Computed values

compound	symmetry	case	functional	remark	result
Hf2O6PbSr	#44	neutral oxygen vacancy (site 2 of 3), simulation box of 30 atoms	ωB97X	-	computed energy of the lowest unoccupied state relative to the highest occupied state 6.501 eV
BaBiFeLaO6	#8	-	HSE06 hybrid DFT	-	highest spin moment of any atom 4.042 μB
TiRh	Cmcm	(001) surface, 8.5 Å film	HSE06 hybrid DFT	-	density of states N(E) averaged over approximately EF ± 0.2 eV 0.469 states/eV per atom
Ir7Zn	#225	neutral iridium vacancy (next to 10 Ir and 2 Zn), Zn-rich environment, 32 atoms per supercell	r2SCAN+SOC	doubtful	E_form 1.64 eV